At the DFT (r2SCAN) level, monoclinic PtTe₅ (space group P2/m) (strained +3.38% in shear between [010] and [100]) shows a N(E) within ~0.2 eV of E_F of 0.232 states/eV per atom, a ΔE vs. the undeformed cell of 3.477 meV per atom and a shear stress component of 1.115 GPa.